DFT results

Formula; Space group; System; Method; Remark; Result
GaN(0001) with three OH and one H2O per four surface Ga atoms; -; reaction OH* + BuSH → SBu* + H2O (BuSH = butanethiol), surface cell area 1.05 nm², p = 10 Pa; transition-state theory on optB88-vdW//r2SCAN+rVV10; "r2SCAN+rVV10 missed its lab check on sticking probabilities; a lower path may exist; other bonds change too; the polar slab has an unscreened field; the slab has a lower form"; "Arrhenius activation energy at 250 °C, relative to the adsorbed state 1.15 eV; log10[k(250 °C)/s⁻¹] for the adsorbed precursor state reacting -0.5; decadic logarithm of the reverse reaction rate constant, k in s⁻¹, at 250 °C 1.7; lg of the reactive collision probability at the surface at 250 °C -11.7"
dissociation step *Mo(PF2)2(PF3)2 → *Mo(PF2)(PF3)2 + *PF2 on the (110) facet of Mo; -; -; rev-vdW-DF2; this method puts whole depositions too far uphill; reaction energy relative to isolated adsorbed species, without coadsorbate interactions 0.21 eV
diamond cubic Si; Fd-3m, No. 227; Li_Si, within the relaxation time approximation at 300 K, 1 × 10^20 defects per cm^3, each with charge -1 and 2 unpaired electrons, no scattering by free carriers; r2SCAN + T-matrix and Boltzmann transport; "this method missed its lab check on dopants that give free carriers; leaves out scattering by the defect's spin or reorientation; rough, as its electronic state depends on the k-points; rough, as an atom is too loosely held to be harmonic"; "phonon frequency at 50% thermal conductivity accumulation 3.5 THz; phonon mean free path at 50% cumulative thermal conductivity 56 nm"
SiOCH, modeled as methylated amorphous SiO2 with 2.8 Si-CH3 and 1.4 OH per nm²; -; "reaction [C5H8O2]H* + RuO4 → [C5H8O2]ORuO2(OH)* at a full inhibitor layer of pivalic acid (bound by tBuCOOH + OH* → C5H9O2* + H2O; 0.7 per nm²), surface cell area 1.45 nm², p = 10 Pa"; transition-state theory on rev-vdW-DF2//r2SCAN+rVV10; "not checked against measurements; one patch of a glass that a learned potential made; the slab may have a lower form; with estimated vibrations"; "Arrhenius activation energy at 250 °C, relative to the adsorbed state 1.13 eV; log10[k(250 °C)/s⁻¹] for the adsorbed precursor state reacting 0.7; decadic logarithm of the reverse reaction rate constant, k in s⁻¹, at 250 °C -2.5; lg of the reactive collision probability at the surface at 250 °C -11.4"